At the DFT (r2SCAN) level, a neutral Mg-on-Zn antisite defect (Mg_{Zn}) in ordered Mg0.5Zn0.5S (space group I-42d, tetragonal) (32-atom cell) shows a mean radial displacement of the defect's first coordination shell (positive outward) of 0.078 Å and a largest atomic shift in the host crystal of 0.079 Å.

According to DFT (r2SCAN), a neutral P vacancy (site 3 of 4) in In5NP4 (space group Cm) (30-atom cell) has a mean radial displacement of the defect's first coordination shell (positive outward) of -0.247 Å and a largest atomic shift in the host crystal of 0.411 Å.

According to hybrid DFT (HSE06), a neutral vacant Se site (Va_{Se}) (site 1 of 3) in Cd3Zn4S4Se3 (space group R3m, rhombohedral) (42-atom cell) has a mean radial displacement of the defect's first coordination shell (positive outward) of -0.123 Å and a largest atomic shift in the host crystal of 0.800 Å.

According to DFT (r2SCAN), a neutral vacant Cd site (Va_{Cd}) in Cd3Zn4Se7 (space group R3, rhombohedral) (42-atom cell) has a mean radial displacement of the defect's first coordination shell (positive outward) of -0.205 Å and a largest atomic shift in the host crystal of 0.276 Å.